Calculations on V$_4$GaGe (vanadium gallium germanide) [P4/mmm] with PET-MAD-S 1.6 (machine-learned potential) yield a bulk modulus of 164 GPa.

Calculations on cubic perovskite NaTaO$_3$ with PET-OMat-S (machine-learned potential) yield a bulk modulus of 193 GPa.

With SevenNet-0 (machine-learned potential), we obtain for InAlS$_3$ (indium aluminum sulfide) [Pm$\bar{3}$m] a bulk modulus of 70 GPa.

With DFT (r2SCAN), we obtain for LaPdP (lanthanum palladium phosphide) [P6$_3$/mmc] a bulk modulus of 109 GPa.

With MACE-MPA-0 (machine-learned potential), we obtain for KHf$_2$PbO$_6$ (potassium hafnium lead oxide) [C2/c] a bulk modulus of 44 GPa.

Calculations on MgLiP (magnesium lithium phosphide) [P4/nmm] with BEEF-vdW yield a bulk modulus of 60 GPa.

With hybrid DFT (HSE06), we obtain for the Ta-Nb-Ir compound TaNbIr$_{10}$ [C2/m] a bulk modulus of 363 GPa.

With PET-OMat-S (machine-learned potential), we obtain for Sn$_4$Zr$_4$CN [C2/m] a bulk modulus of 94 GPa.

Calculations on the Co-In-Sn compound CoInSn [F$\bar{4}$3m] with PET-OMat-S (machine-learned potential) yield a bulk modulus of 88 GPa.

With DFT (PBEsol), we obtain for alpha-Ti [P6$_3$/mmc] a bulk modulus of 119 GPa. As measured, it has a bulk modulus of 108.4 GPa (α).

Calculations on the Co-Ni compound CoNi$_7$ [Fm$\bar{3}$m] with SevenNet-0 (machine-learned potential) yield a bulk modulus of 226 GPa.

With MACE-MPA-0 (machine-learned potential), we obtain for Mn3Co4Ga [P4/mmm] a bulk modulus of 180 GPa.

Calculations on BaSe [P63/mmc] with BEEF-vdW yield a bulk modulus of 33 GPa. In experiments on BaSe (Fm-3m), the bulk modulus is 43 GPa (high-pressure x-ray diffraction).

Calculations on the Rh-Au compound Rh$_2$Au [P$\bar{3}$m1] with DFT (PBEsol) yield a bulk modulus of 241 GPa.

Calculations on In$_7$P$_5$As$_2$ [I$\bar{4}$m2] with GFN1-xTB (tight binding) yield a bulk modulus of 63 GPa.

With PET-OMAD-S (machine-learned potential), we obtain for the Ba-Sr-Hg-Pb compound BaSrHgPb [F$\bar{4}$3m] a bulk modulus of 28 GPa.